Calculated properties

* gas-phase ligand exchange GeH4 + Al(N(CH3)2)3 → GeH3N(CH3)2 + AlH(N(CH3)2)2: transition-state theory with Eckart tunneling on r2SCAN-D4//ωB97X-D3(BJ) (remark: not checked against measurements) log10 of the bimolecular rate constant in cm³/(molecule·s) at 100 °C (high-pressure limit) -20.6, log10 of the bimolecular rate constant in cm³/(molecule·s) at 200 °C (high-pressure limit) -19.2, log10 of the bimolecular rate constant in cm³/(molecule·s) at 300 °C (high-pressure limit) -18.2, log10 of the bimolecular rate constant in cm³/(molecule·s) at 400 °C (high-pressure limit) -17.5
* a-GaZnO (Ga:Zn = 2:1), O atom (neighbours Ga at 1.79 Å (which has 4 O), Ga at 1.82 Å (4 O), Zn at 2.10 Å (5 O); 3.01 Å from the defect) at an O vacancy (charge +2; the missing O was bonded to 3 Ga; nearest metals Ga at 2.0 Å, Ga at 2.5 Å, Ga at 3.1 Å, Ga at 3.5 Å and Ga at 3.5 Å): r2SCAN with a full core hole (remark: such values missed their lab check; a learned potential made the glass) O K-edge absorption onset shift relative to the same atom without the defect -0.19 eV, O K-edge absorption centroid shift relative to the same atom without the defect 0.03 eV
* GaSb (F$\bar{4}$3m), PKA on the Sb sublattice, struck atom coordinated to 4 Ga, 144 atoms per cell, 0 K, momentum transfer along [-0.08 -1 -0.75], 33° off the direction to a bonded atom, Sb lying 4.3 Å downrange at a lateral offset of 0.7 Å: r2SCAN molecular dynamics (remark: not checked against measurements; from the kinematics of one head-on collision with a free atom) lowest H ion impact energy that can deliver the threshold recoil for any residual damage 503 eV, lowest He ion impact energy that can deliver the threshold recoil for any residual damage 133 eV, lowest B ion impact energy that can deliver the threshold recoil for any residual damage 54.7 eV, lowest F ion impact energy that can deliver the threshold recoil for any residual damage 35.1 eV, lowest Ar ion impact energy that can deliver the threshold recoil for any residual damage 22.0 eV, lowest As ion impact energy that can deliver the threshold recoil for any residual damage 17.4 eV
* homogeneous gas reaction in which Pt(CH$_3$)$_2$(CO)$_2$ and AlH$_3$ swap ligands to yield PtH(CH$_3$)(CO)$_2$ and AlH$_2$(CH$_3$): CCSD(T)//ωB97X-D3(BJ) (remark: not checked against measurements; a lower saddle may exist; its basis overbinds saddles with such heavy atoms, so the barrier is probably too low) enthalpy barrier at 298 K with respect to the free reactants on the singlet potential energy surface -31.6 kJ mol⁻¹
* solid Mn(C10H27Si3)(C9H21Si2) (C10H27Si3 has SMILES C[Si](C)(C)[C-]([Si](C)(C)C)[Si](C)(C)C, C9H21Si2 has SMILES C[Si](C)(C)C=C[CH-][Si](C)(C)C), crystalline molecular solid, P$\bar{1}$ symmetry, primitive-cell Z = 2: rev-vdW-DF2 mean r(Mn–C) 2.222 Å, min. intermol. H-H dist. 2.14 Å, nearest C–H distance between neighboring molecules 2.88 Å, min. intermol. C-C dist. 3.61 Å
* amorphous In-Ga-Zn oxide (In:Ga:Zn = 3:2:1), Zn atom (neighbours O at 1.87, 1.91 and 2.06 Å; nearest metal Ga at 2.66 Å; 1.68 Å from the defect) at an O vacancy with one H 3.4 Å away (charge 0; as H on metal; the missing O was bonded to 1 Ga and 3 Zn; the metals nearest to the vacant site are Zn at 1.7 Å, Ga at 1.8 Å, Zn at 2.0 Å, In at 3.2 Å and Ga at 3.5 Å): LAK on r2SCAN geometries (remark: a learned potential made the glass; this form is never the stable one in HSE06) s-projected atomic spin population (PAW sphere) 0.034 electrons, p contribution to the atom's net spin in its projector augmented-wave (PAW) sphere 0.050 electrons, atomic d spin population ρ$_d$ within the PAW radius 0.020 electrons
* fluorinated (111) surface of cubic bixbyite Y$_2$O$_3$, 3.1 F atoms/nm², reaction Y* + 3 F* + CH3OH(g) → Y vacancy + YF2(OCH3)(g) + HF(g) at a top Y atom (originally bonded to 3 O and 3 F), 1.94 nm² slab cell: RPBE//r2SCAN+rVV10 (remark: r2SCAN+rVV10 missed its lab check on which materials etch) overall reaction energy per atom removed 6.69 eV
* the reactant complex of the gas-phase ligand exchange PtF6 + BCl3 → PtClF5 + BCl2F, triplet: ωB97X-D3(BJ) B–F separation for the bond created by the reaction 1.42 Å, bond order (Mayer) of the B–F bond formed on going from reactants to products 0.86
* HfO$_2$/SiO$_2$ on s-Si$_{0.75}$Ge$_{0.25}$(001) (pseudomorphic to Si), Si vacancy with added 3 H (charge -1; 3.2 Å into the Si0.75Ge0.25 from the Si0.75Ge0.25/SiO2 interface at the channel's upper face; nearest its centre are H at 1.0 Å, H at 1.1 Å and H at 1.2 Å) in a stack: PBEsol on HSE06 geometries (remark: atoms' shifts narrowly missed their lab check; one small model of the interface; the alloy is an ordered stand-in) defect-induced Si 2p XPS binding energy shift in the initial-state approximation for the one atom of the lower-valued of 2 types located 3.9 Å from the center of the defect -0.36 eV, initial-state contribution to the defect-induced Si 2p binding-energy shift ΔE$_B$ of an individual atom 3.9 Å from the defect center (algebraically higher of 2 distinct shifts at that distance) -0.29 eV, defect-induced Si 2p XPS binding energy shift in the initial-state approximation for the one atom of the lower-valued of 2 types located 4.0 Å from the center of the defect -0.48 eV, initial-state ΔBE(Si 2p) due to the defect (avg. of 2 atoms, higher ΔBE of 2 site types 4.0 Å from defect center) -0.27 eV, initial-state ΔBE(Si 2p) due to the defect (avg. of 2 atoms, 4.1 Å from defect center) -0.31 eV, defect-induced initial-state ΔE$_B$(Ge 2p) for one atom at a distance of 4.4 Å from the defect center -0.30 eV
* a-InGaO (In:Ga = 1:2), O atom (bonded to 3 Ga; 2.47 Å from the defect) at interstitial H (charge +1; as a hydroxyl; nearest metals Ga at 2.4 Å, In at 2.6 Å, Ga at 3.1 Å, Ga at 3.2 Å and In at 3.2 Å): r2SCAN meta-GGA (remark: not checked against measurements; a learned potential made the glass; includes a lasting rearrangement of the glass; without the cell's charged background, about 0.2 eV higher per unit of positive charge; with the core hole its sign may differ) ΔE$_B$(O 1s, initial state) with respect to the pristine-film O average -0.46 eV, O 1s binding energy shift in the initial-state approximation, relative to the same atom without the defect -0.04 eV
* gaseous SnEtCl2, name: dichloro(ethyl)tin: binary-encounter-Bethe (BEB) theory on G0W0 levels//ωB97X-D3(BJ) (remark: not checked against measurements) electron ionization (EI) cross-section peak energy 65 eV
* bare Ni(111), surface Ni atom (bonded to 9 Ni, and to Co of the adsorbate; 0.1 Å below the adsorbate-free surface's top heavy atom) beside the adsorbed product of the step CoCp(CO)2 → Co(C5H5)(CO)* + CO*, coverage 1.20 per nm²: PBEsol ΔSCF on r2SCAN+rVV10 geometries (remark: its lab check passed, but had no case like this; the product may have lower forms; about the mean of a spin-split line) Ni 2p3/2 core-level shift with respect to the substrate line 0.00 eV
* aqueous cleavage of the Si-N bond of Si(OPO(OH)2)(OH)2-NHSiH3 (a cluster model of nitride in phosphoric acid) by HO2⁻ (keeping its O-O bond), 3 extra explicit H2O, [etchant] = 1 M, associative alternative to the lowest pathway found: PBE0-D3(BJ)/SMD//B3LYP-D4 (remark: this method missed its lab check; ωB97M-V's Si-N barriers are far below those from measured etch rates) Gibbs free energy barrier at 25 °C (largest rise from the reactants or any preceding minimum) 70.1 kJ mol⁻¹
* Al$_3$Nb (I4/mmm), B bound to the Al vacancy, lowest-energy Al site, B coordinated by 4 Nb and 8 Al: RPBE on rescaled r2SCAN geometries (remark: not checked against measurements) vacancy trapping energy of interstitial boron neglecting zero-point energy (positive when trapping is favorable) 1.75 eV, zero-point-corrected vacancy binding energy E$_{bind}$ of interstitial B (ZPE from r2SCAN, positive when binding is favorable) 1.83 eV
* diamond-cubic Ge (Fd$\bar{3}$m), substitutional Pt (Pt$_\text{Ge}$), at the measured lattice, charge +1, spin 1/2, about C3v symmetry, nucleus: Ge with 4 Ge at 2.44 to 2.46 Å, 4.05 Å from the atom with the most spin, mean of 3 alike: DD-PBE0 on HSE06 geometries (remark: sensitive to the k-mesh) atomic spin population (Voronoi partitioning) 0.035 electrons
* NH$_2$-terminated α-cristobalite SiO$_2$(101) (4.9 NH$_2$/nm²), band of the Si-N stretch of NH2 bonded to Hf and Si (one mode per cell) at the reacting site after the step N-H* + Hf(NEtMe)4 → N-Hf(NEtMe)3* + HNEtMe, 1.6 nm² per periodic cell: DFT (PBEsol) (remark: not checked against measurements; one of several forms of this termination; the product may have lower forms; less sure, as it couples to atoms that were held; rough, from few k-points) absolute IR intensity A per cell (E ∥ surface, both directions summed) 180 km/mol
* a shorted capacitor of wurtzite Al0.67Sc0.33N (0001) between Au(001) electrodes, 8 cation planes thick, ordered alloy with zigzag chains of the rarer cation, fcc Au strained to fit the film, abrupt single-domain model, planes counted from the interface that the polarization points away from: r2SCAN+rVV10 (remark: not checked against measurements) average cation charge from Bader analysis in cation layer 1 2.24 e, average cation charge from Bader analysis in cation layer 2 2.24 e, average cation charge from Bader analysis in cation layer 3 2.24 e, average cation charge from Bader analysis in cation layer 4 2.24 e, average cation charge from Bader analysis in cation layer 5 2.24 e, average cation charge from Bader analysis in cation layer 6 2.24 e
* rutile SnO$_2$ (P4$_2$/mnm), Zn incorporated on the Sn sublattice (Zn$_\text{Sn}$), total magnetic moment 2 μB for q = 0 and 1 μB for q = -1: DD-r2SCAN (remark: the same atoms are lower as another defect; such values missed their lab check) vertical emission energy for radiative electron capture at charge state 0 0.93 eV, vertical optical ionization energy, electron to the conduction band, initial charge state -1 3.55 eV, vertical PL energy, valence band hole captured by the defect at q = -1 0.44 eV, vertical valence-band-to-defect transition energy, initial charge 0 3.06 eV
* a-InGaO (In:Ga = 1:1), Ga atom (bonded to 5 O; 2.66 Å from the defect) at an O vacancy with one H 3.0 Å away (charge +1; as H on metal; the missing O was bonded to 2 In and 2 Ga; the metals nearest to the vacant site are In at 2.2 Å, Ga at 2.4 Å, Ga at 2.4 Å, In at 2.8 Å and Ga at 3.4 Å): r2SCAN meta-GGA (remark: not checked against measurements; a learned potential made the glass; without the cell's charged background, about 0.2 eV higher per unit of positive charge; with the core hole its sign may differ) ΔE$_B$(Ga 1s, initial state) with respect to the pristine-film Ga average -0.17 eV, Ga 1s binding energy shift in the initial-state approximation, relative to the same atom without the defect -0.05 eV
* porous OSG (SiCOH) with CH3/Si = 2/3 (Si$_{27}$C$_{18}$O$_{45}$H$_{54}$ cell), one NO molecule, saddle point at a single cell's diffusion bottleneck, whose center is 2.87 Å from the closest atom of the guest-free glass, closest contact d(O–H) = 2.82 Å: r2SCAN+rVV10 (remark: the glass is a bond-switching model; the search can miss sites where the gas takes an electron or reacts; a lower path may be missing; the top is approximate, as no saddle converged) maximum guest harmonic frequency in the frozen-host approximation 1990 cm-1, 2nd highest harmonic frequency from the guest-only partial Hessian 50 cm-1, 3rd highest harmonic vibrational wavenumber of the guest in the rigid glass 40 cm-1, 4th highest harmonic vibrational wavenumber of the guest in the rigid glass 30 cm-1
* interstitial H in amorphous Sn-Zn oxide (Sn:Zn = 1:2), charge -1, as a hydroxyl whose O is bonded to Zn at 1.96 Å, Zn at 2.01 Å, Zn at 2.23 Å, with the next O 1.73 Å from H: r2SCAN meta-GGA (remark: a learned potential made the glass; this method's wavenumbers just missed their lab check) harmonic O–H stretch wavenumber 3384 cm-1, O-H bond length 0.982 Å, QTAIM charge of H 0.62 e
* gas-phase protolysis TiCpCl3 + CH3OH → Ti(CH3O)Cl3 + CpH: transition-state theory with Eckart tunneling on ωB97M-V//ωB97X-D3(BJ) (remark: this method missed its lab check on rates; part of the path wasn't followed, so the barrier may be higher) log10 of the bimolecular rate constant in cm³/(molecule·s) at 100 °C (high-pressure limit) -29.9, log10 of the bimolecular rate constant in cm³/(molecule·s) at 200 °C (high-pressure limit) -26.9, log10 of the bimolecular rate constant in cm³/(molecule·s) at 300 °C (high-pressure limit) -24.9, log10 of the bimolecular rate constant in cm³/(molecule·s) at 400 °C (high-pressure limit) -23.4
* monoclinic ZrO2 (P21/c), Ge on Zr's site next to Hf on Zr's site, charge +1, spin 1/2, about C1 symmetry, nucleus: Zr with 7 O at 2.03 to 2.22 Å, 2.22 Å from the atom with the most spin: PBEsol on HSE06 geometries (remark: the isotropic part is numerically unsure by about 3 MHz; the isotropic part lacks core polarization) isotropic ⁹¹Zr HFCC 7.66 MHz
* reaction 3 MoO2Cl2(g) + 4 NH3(g) → Mo(s) + 2 MoOCl3(g) + 2 H2(g) + 2 N2(g) + 4 H2O(g): rev-vdW-DF2 (remark: this method missed its lab check, putting depositions too far uphill) ZPE-uncorrected reaction energy (electronic energies only) 4.04 eV, ΔG at 200 °C with each gas at 1 bar 1.43 eV, ΔG at 300 °C with each gas at 1 bar 0.99 eV, ΔG at 400 °C with each gas at 1 bar 0.55 eV
* AlN:Mg,Zr (8.33 and 8.33 cat%, respectively), layered hexagonal structure with the layers fixed flat, in-plane lattice fixed to that of wurtzite (0001) at -1% biaxial strain, one Al$_{40}$Mg$_4$Zr$_4$N$_{48}$ special quasirandom structure: DFT (PBEsol) (remark: the same calculation in HSE06 missed its lab check) computed energy gap (counting any defect levels) 1.61 eV
* MgO(100) surface without adsorbates, recoil ejection of Mg from the surface, PKA: Mg, 5 Mg-O bonds to the surface, depth 0.04 Å below the highest atom, recoil energy 16.2 eV at polar angle 25° from the outward normal, random unblocked azimuth, 1.41 nm² cell, 0 K, single MD trajectory: r2SCAN molecular dynamics atomic-sphere magnetic moment of the Mg at t = 5.62 fs 0.00 μB, atomic-sphere magnetic moment of the Mg at t = 10.74 fs 0.00 μB, atomic-sphere magnetic moment of the Mg at t = 16.34 fs 0.00 μB, atomic-sphere magnetic moment of the Mg at t = 22.65 fs 0.08 μB, atomic-sphere magnetic moment of the Mg at t = 29.8 fs 0.15 μB, atomic-sphere magnetic moment of the Mg at t = 39.22 fs 0.18 μB
* bare Ru(0001), one impact of a neutral 75 eV Ar atom, incident along the normal, on a line that passes 0.77 Å from Ru at the top and 1.30 Å from Ru 2.0 Å below the top, slab at 0 K: r2SCAN molecular dynamics (remark: one trajectory, not a mean) kinetic energy E$_k$ of Ar after scattering from the surface 15.03 eV, fraction of incident energy retained by the reflected Ar 20.0 %, exit angle of the scattered Ar from the surface normal 26 degrees, total scattering angle of reflected Ar with respect to the incident beam direction 154 degrees
* bare tetragonal SrTiO3(001), SrO-ended, ordered monolayer of the phosphonic acid C12H27O3P (R-PO(OH)2 → RPO3H* + H*, R = dodecyl, H* on a surface anion), grafting density 3.3 molecules/nm², 1 per simulation cell: rev-vdW-DF2 (remark: this kind of calculation missed its lab check; protons moved, so the layer isn't quite the equation's product; includes a rearrangement of the surface) SAM thickness (uncoated surface's top atom to molecules' top atom, H atoms excluded) 11.9 Å
* initially bare amorphous-phase Al$_2$O$_3$ with 7.2 × 10¹⁴ S atoms/cm² incorporated in place of O, 1.11 nm² slab cell: r2SCAN+rVV10 (remark: a rebuilt layer, which a real surface needn't reach; one patch of a glass that a learned potential made) n$_{bb}$,broken per simulation cell 4
* wurtzite GaN, interstitial Li (Li$_\text{i}$), q = +1, C3v: RPBE at r2SCAN's lattice average distance between the defect Li atom and 3 neighboring N atoms 1.958 Å
* amorphous In-Zn oxide (In:Zn = 1:3), Zn atom (bonded to 4 O; 2.52 Å from the defect) at interstitial H (charge +1; as a hydroxyl; nearest metals Zn at 2.4 Å, Zn at 2.5 Å, In at 2.6 Å, In at 2.9 Å and Zn at 2.9 Å): HSE06 on r2SCAN geometries (remark: such values missed their lab check; a learned potential made the glass; includes a lasting rearrangement of the glass) zinc-67 quadrupolar coupling C_Q -21.3 MHz
* ordered Hf$_{0.5}$Zr$_{0.5}$O$_2$ (Pc), C incorporated on the O sublattice neighboring Y incorporated on the Hf sublattice (C$_\text{O}$–Y$_\text{Hf}$), polar orthorhombic phase, Hf and Zr in alternate (001) planes, charge 0, spin 1/2, on the O site with 2 Hf and 2 Zr at a mean 2.19 Å, about C1 symmetry, nucleus: Y with 7 O at 2.16 to 3.02 Å and 1 C at 2.61 Å, part of the defect, 2.61 Å from the atom with the most spin: PBEsol on HSE06 geometries (remark: this charge is never the stable one) atomic spin population (Voronoi partitioning) 0.028 electrons